Calculated properties

compound, symmetry, theory, remark, E_f [eV per atom]
SrCaBiI, "R3m, #160", LAK, -, -1.33
Ti₂CoS₃, "P6₃22, #182", PET-OMat-S (machine-learned potential), not the ground state, -1.02